We ran r2SCAN on a random alloy of TiCrGeC (space group P63/mmc, hexagonal) and found that its mean first-shell distance R for Ti–C pairs is 2.11 angstrom and its mean first-shell distance R for Cr–C pairs is 2.04 angstrom. When a random alloy of Pb0.743Ca0.257Te (space group Fm-3m, cubic) is calculated with r2SCAN+rVV10, the mean first-shell distance R for Pb–Te pairs is 3.24 angstrom and the mean first-shell distance R for Ca–Te pairs is 3.20 angstrom. We ran r2SCAN+U on a random alloy of Ta2V0.083Ni0.917O6 (space group P42/mnm, tetragonal) and found that its mean first-shell distance R for V–O pairs is 2.11 angstrom and its mean first-shell distance R for Ni–O pairs is 2.09 angstrom. When a random alloy of La0.125Y0.875VO4 (space group I41/amd) is calculated with r2SCAN, the mean first-shell distance R for La–O pairs is 2.47 angstrom and the mean first-shell distance R for Y–O pairs is 2.38 angstrom.